Crystal & Space group & Theory & Result \\
\hline
La3AuGeS7 & P63, No. 173 & r2SCAN shifted to the HSE06 gap & zero-frequency electronic refractive index 2.60; high-frequency dielectric constant 6.78; refractive index n (λ = 589 nm) 2.78; optical anisotropy Δn in the long-wavelength limit 0.055; birefringence at a wavelength of 589 nm 0.060; Abbe number 11 \\
CaSiN2 & P21/c & r2SCAN shifted to the HSE06 gap & zero-frequency electronic refractive index 2.04; high-frequency dielectric constant 4.18; refractive index n (λ = 589 nm) 2.09; optical anisotropy Δn in the long-wavelength limit 0.022; birefringence at a wavelength of 589 nm 0.023; Abbe number 34 \\
BaYb2CoO5 & Pnma, No. 62 & r2SCAN+U shifted to the HSE06 gap & zero-frequency electronic refractive index 2.04; high-frequency dielectric constant 4.17; refractive index n (λ = 589 nm) 2.11; optical anisotropy Δn in the long-wavelength limit 0.095; birefringence at a wavelength of 589 nm 0.128; Abbe number 17 \\
Ra3AsBr3 & Pm-3m & r2SCAN+rVV10 shifted to the HSE06 gap & zero-frequency electronic refractive index 2.13; high-frequency dielectric constant 4.55; refractive index n (λ = 589 nm) 2.36; threshold energy for direct absorption of 1 per micrometer 1.60 eV; calculated onset–gap separation (E_onset − E_gap) 0.01 eV; threshold energy for direct absorption of 10 per micrometer 2.03 eV \\
double perovskite LiNd2OsO6 & - & r2SCAN shifted to the HSE06 gap & zero-frequency electronic refractive index 2.21; high-frequency dielectric constant 4.89; refractive index n (λ = 589 nm) 2.32; optical anisotropy Δn in the long-wavelength limit 0.083; birefringence at a wavelength of 589 nm 0.135; threshold energy for direct absorption of 1 per micrometer 2.71 eV \\
Rb2LiGdBr6 & Fm-3m, No. 225 & r2SCAN+rVV10 shifted to the HSE06 gap & zero-frequency electronic refractive index 1.73; high-frequency dielectric constant 3.01; refractive index n (λ = 589 nm) 1.76; Abbe number 39; threshold energy for direct absorption of 1 per micrometer 5.16 eV; calculated onset–gap separation (E_onset − E_gap) 0.08 eV \\
GdBi2O4Br & P4/mmm, No. 123 & r2SCAN shifted to the HSE06 gap & zero-frequency electronic refractive index 2.25; high-frequency dielectric constant 5.08; refractive index n (λ = 589 nm) 2.34; optical anisotropy Δn in the long-wavelength limit 0.101; birefringence at a wavelength of 589 nm 0.109; threshold energy for direct absorption of 1 per micrometer 3.33 eV \\
C20H32MnN6O12 & P-1 & r2SCAN+rVV10 shifted to the HSE06 gap & zero-frequency electronic refractive index 1.62; high-frequency dielectric constant 2.61; refractive index n (λ = 589 nm) 1.64; optical anisotropy Δn in the long-wavelength limit 0.276; birefringence at a wavelength of 589 nm 0.300; Abbe number 41 \\
Bi2ZnTiO6 & P4mm, No. 99 & r2SCAN shifted to the HSE06 gap + spin-orbit coupling & zero-frequency electronic refractive index 2.42; high-frequency dielectric constant 5.84; refractive index n (λ = 589 nm) 2.56; optical anisotropy Δn in the long-wavelength limit 0.166; birefringence at a wavelength of 589 nm 0.228; threshold energy for direct absorption of 1 per micrometer 3.00 eV \\
Ba2V3O9 & P21, No. 4 & r2SCAN+U shifted to the HSE06 gap & zero-frequency electronic refractive index 1.96; high-frequency dielectric constant 3.86; refractive index n (λ = 589 nm) 2.01; optical anisotropy Δn in the long-wavelength limit 0.061; birefringence at a wavelength of 589 nm 0.068; Abbe number 30 \\
pseudobrookite CoTi2O5 & - & r2SCAN+U shifted to the HSE06 gap & zero-frequency electronic refractive index 2.21; high-frequency dielectric constant 4.88; refractive index n (λ = 589 nm) 2.30; optical anisotropy Δn in the long-wavelength limit 0.116; birefringence at a wavelength of 589 nm 0.132; Abbe number 18 \\
TlCaMnBr5 & C2/c, No. 15 & r2SCAN+U+rVV10 shifted to the HSE06 gap & zero-frequency electronic refractive index 1.86; high-frequency dielectric constant 3.45; refractive index n (λ = 589 nm) 1.91; optical anisotropy Δn in the long-wavelength limit 0.040; birefringence at a wavelength of 589 nm 0.046; Abbe number 26 \\